DFT results

r2SCAN shifted to the HSE06 gap run on monoclinic OsRb2O2F4 (space group C2/m) finished: onset of direct absorption at 1 per μm = 3.39 eV, calculated onset above band gap = 0.20 eV, onset of direct absorption at 10 per μm = 5.65 eV, direct absorption at 589 nm = 0.00 per μm, efficiency of an ideal solar cell 0.5 μm thick by direct absorption = 1.2 %
r2SCAN+U shifted to the HSE06 gap run on triclinic LiMnC2O6 (space group P-1) finished: onset of direct absorption at 1 per μm = 3.05 eV, calculated onset above band gap = 0.07 eV, onset of direct absorption at 10 per μm = 3.77 eV, direct absorption at 589 nm = 0.00 per μm, efficiency of an ideal solar cell 0.5 μm thick by direct absorption = 2.1 %
r2SCAN+rVV10 shifted to the HSE06 gap run on KLiPuCl5 (space group C2/c) finished: onset of direct absorption at 1 per μm = 3.84 eV, calculated onset above band gap = 0.32 eV, onset of direct absorption at 10 per μm = 6.22 eV, direct absorption at 589 nm = 0.00 per μm, efficiency of an ideal solar cell 0.5 μm thick by direct absorption = 0.5 %
r2SCAN+U shifted to the HSE06 gap run on monoclinic VTl2F6 (space group C2/m) finished: onset of direct absorption at 1 per μm = 3.24 eV, calculated onset above band gap = 0.19 eV, onset of direct absorption at 10 per μm = 4.77 eV, direct absorption at 589 nm = 0.00 per μm, efficiency of an ideal solar cell 0.5 μm thick by direct absorption = 0.9 %
r2SCAN+rVV10 shifted to the HSE06 gap run on triclinic C16H14IN3O2 (space group P1) finished: onset of direct absorption at 1 per μm = 3.98 eV, calculated onset above band gap = 0.03 eV, onset of direct absorption at 10 per μm = 4.14 eV, direct absorption at 589 nm = 0.00 per μm, efficiency of an ideal solar cell 0.5 μm thick by direct absorption = 0.0 %
r2SCAN shifted to the HSE06 gap run on tetragonal Fe2La2O3S2 (space group I4/mmm) finished: onset of direct absorption at 1 per μm = 3.27 eV, calculated onset above band gap = 0.22 eV, onset of direct absorption at 10 per μm = 3.32 eV, direct absorption at 589 nm = 0.00 per μm, efficiency of an ideal solar cell 0.5 μm thick by direct absorption = 2.0 %
r2SCAN+rVV10 shifted to the HSE06 gap run on M-SbOF finished: onset of direct absorption at 1 per μm = 4.82 eV, calculated onset above band gap = 0.46 eV, onset of direct absorption at 10 per μm = 5.08 eV, direct absorption at 589 nm = 0.00 per μm, efficiency of an ideal solar cell 0.5 μm thick by direct absorption = 0.0 %
r2SCAN+U+rVV10 shifted to the HSE06 gap run on hexagonal N2H8MnF6 (space group P6_3mc) finished: onset of direct absorption at 1 per μm = 5.74 eV, calculated onset above band gap = 0.04 eV, onset of direct absorption at 10 per μm = 6.50 eV, direct absorption at 589 nm = 0.00 per μm, efficiency of an ideal solar cell 0.5 μm thick by direct absorption = 0.0 %